DFT (r2SCAN) run on In-Ga-Zn oxide (amorphous, 2:1:2 metal atomic ratio), O atom (bonded to 2 In, 1 Ga and 1 Zn; 2.86 Å from the defect) at an O vacancy holding one H (charge +1; as H on metal; the missing O was bonded to 2 Ga and 1 Zn; nearest metals Ga at 1.7 Å, Zn at 2.1 Å, Ga at 2.8 Å, Zn at 2.9 Å and In at 3.4 Å) (remark: such values missed their lab check; a learned potential made the glass; includes a lasting rearrangement of the glass) finished: oxygen-17 quadrupolar coupling C_Q = 2.94 MHz, asymmetry η_Q of the quadrupole coupling tensor = 0.44